First-principles data

Within r2SCAN+rVV10, the band of the O-H stretch of weakly hydrogen-bonded OH bonded to two Al (3 modes per cell) at the reacting site after the step O-H* + HfBr4 → O-HfBr3* + HBr on hydroxylated α-Al2O3(0001) (15.3 bridging OH/nm²) (cell area 1.4 nm²) (remark: such values missed their lab check in r2SCAN+rVV10; the product may have lower forms) is found to have a harmonic wavenumber of the band's lowest mode of 3678 cm-1, a harmonic wavenumber of the band's highest mode of 3716 cm-1, a harmonic wavenumber (as seen by a field normal to the surface) of 3698 cm-1 and a harmonic wavenumber (as seen by a field parallel to the surface) of 3691 cm-1. The band of the C-C stretch of CH3 bonded to C (the lower in wavenumber of 2 such; 3 modes per cell) at the reacting site after the step O-H* + Hf(OiPr)4 → O-Hf(OiPr)3* + iPrOH on α-cristobalite SiO2(101) with 4.9 single silanols per nm² (1.6 nm² cell) was studied in r2SCAN+rVV10 (remark: such values missed their lab check in r2SCAN+rVV10; the product may have lower forms), where its harmonic wavenumber of the band's lowest mode equals 836 cm-1, its harmonic wavenumber of the band's highest mode equals 858 cm-1, its harmonic wavenumber (as seen by a field normal to the surface) equals 847 cm-1 and its harmonic wavenumber (as seen by a field parallel to the surface) equals 842 cm-1.